When the reaction HF(g) → HF(surface, split or whole) on bare buckled-dimer Si(100), p(2×2) cell, following HF adsorption to 1.7 × 10¹⁴ molecules cm⁻² (1.18 nm² cell) is calculated with HSE06//r²SCAN+rVV10 (remark: r2SCAN+rVV10 missed its lab check on metals), the mean reaction energy (from zero up to this coverage) is -2.97 eV and the mean reaction energy (from 0.8 per nm² up to this coverage) is -3.00 eV. When the reaction HF(g) → F(surface) + 1/2 H2(g) on initially bare Al(110), after adsorbing 8.9 F per nm² (0.90 nm² cell) is calculated with RPBE//r²SCAN+rVV10 (remark: r2SCAN+rVV10 missed its lab check; a rebuilt layer, which a real surface needn't reach), the mean reaction energy (from zero up to this coverage) is -1.56 eV.